Calculated properties

monoclinic Br3ClH3I2Li3 (space group No. 8) | r²SCAN | atomic volume: 25.9 Å3/atom
cubic GeO (space group No. 198) | r²SCAN | atomic volume: 14.4 Å3/atom
orthorhombic Al3AsGaP3 (space group No. 25) | optB88-vdW | atomic volume: 21.5 Å3/atom
tetragonal HgSe2Zn (space group No. 115), at 1.5 gigapascals | r²SCAN | atomic volume: 25.3 Å3/atom